Calculated properties

[hybrid DFT (HSE06)] InAlLi2Se4 [I-4, tetragonal]: electron effective mass = 0.28 m_e
[SCAN] Al4PAs2Sb [R3m, rhombohedral]: electron effective mass = 0.33 m_e